crystal; symmetry; functional; result
ZrPd₂Bi intermetallic; P4/mmm; DFT (r2SCAN); "shortest Pd–Pd distance 2.71 Å; nearest-neighbour bond length d(Zr–Pd) 2.87 Å; nearest-neighbour bond length d(Pd–Bi) 3.07 Å"
potassium thallium copper bromide KTlCuBr₄; P1̄; r²SCAN+U+rVV10; "nearest-neighbour bond length d(Cu–Br) 2.35 Å; nearest-neighbour bond length d(K–Br) 3.21 Å; nearest-neighbour bond length d(Tl–Br) 3.26 Å"
cobalt platinum fluoride CoPtF₆; P3̄1c; r²SCAN+U; "nearest-neighbour bond length d(Pt–F) 1.95 Å; nearest-neighbour bond length d(Co–F) 2.03 Å"
francium copper fluoride FrCuF₃; I4/mcm; DFT (r2SCAN); "nearest-neighbour bond length d(Cu–F) 1.84 Å; nearest-neighbour bond length d(Fr–F) 3.12 Å"
Y₂HfPt₂ intermetallic; P4/mbm; DFT (r2SCAN); "nearest-neighbour bond length d(Hf–Pt) 2.70 Å; nearest-neighbour bond length d(Y–Pt) 2.96 Å"
PdNaPSe₄; I4/mcm; r²SCAN+rVV10; "nearest-neighbour bond length d(P–Se) 2.22 Å; nearest-neighbour bond length d(Pd–Se) 2.45 Å; nearest-neighbour bond length d(Na–Se) 3.17 Å"
BaPd4Ag8; I4/mmm; DFT (r2SCAN); "nearest-neighbour bond length d(Pd–Ag) 2.73 Å; shortest Ag–Ag distance 2.80 Å; nearest-neighbour bond length d(Ba–Ag) 3.31 Å"
Ca₂NF; R3m; DFT (r2SCAN); "nearest-neighbour bond length d(Ca–N) 2.36 Å; nearest-neighbour bond length d(Ca–F) 2.56 Å"
Rb2PbCuF6; I4/m; r²SCAN+U; "nearest-neighbour bond length d(Cu–F) 1.93 Å; nearest-neighbour bond length d(Pb–F) 2.39 Å; nearest-neighbour bond length d(Rb–F) 2.93 Å"
Sc(SH)S; Cmc21; r²SCAN+rVV10; "nearest-neighbour bond length d(H–S) 1.35 Å; nearest-neighbour bond length d(Sc–S) 2.54 Å"
VRhPt₁₄ intermetallic; P4/mmm; DFT (r2SCAN); "nearest-neighbour bond length d(V–Pt) 2.73 Å; shortest Pt–Pt distance 2.74 Å; nearest-neighbour bond length d(Rh–Pt) 2.75 Å"
YSc₅ intermetallic; P6̄2m; DFT (r2SCAN); "shortest Sc–Sc distance 3.29 Å; nearest-neighbour bond length d(Y–Sc) 3.35 Å"
sodium gadolinium fluoride NaGd₂F₇; R3̄m; DFT (r2SCAN); "nearest-neighbour bond length d(Gd–F) 2.16 Å; nearest-neighbour bond length d(Na–F) 2.49 Å"
Cr₂Tl₂GeS₆; C2/m; DFT (r2SCAN); "nearest-neighbour bond length d(Ge–S) 2.41 Å; nearest-neighbour bond length d(Cr–S) 2.42 Å; nearest-neighbour bond length d(Tl–S) 3.20 Å"
LiFe(SO4)(OH); P21/c; r²SCAN+U; "nearest-neighbour bond length d(H–O) 0.98 Å; nearest-neighbour bond length d(S–O) 1.47 Å; nearest-neighbour bond length d(Li–O) 1.94 Å; nearest-neighbour bond length d(Fe–O) 2.05 Å"
Ca₈MgPt₂ intermetallic; C2/m; DFT (r2SCAN); "nearest-neighbour bond length d(Ca–Pt) 3.00 Å; nearest-neighbour bond length d(Ca–Mg) 3.43 Å"